## CaZnOS in P63mc, N on O's site
the study of a defect (r2SCAN, against HSE06's band edges) results
mid-gap defect formation energy in the most favourable chemical-potential limit: 2.72 eV

## Sr3Ge2O7 in I4/mmm
a search for surface states (r2SCAN) results
calculated energy gap at the crystal face: 2.32 eV

## Y4HfN5 in C2/m
r²SCAN results
elastic shear modulus: 142 GPa
Young's modulus: 339 GPa

## Zr2Ge(101) surface in I4/mcm
r²SCAN results
work function φ: 3.36 eV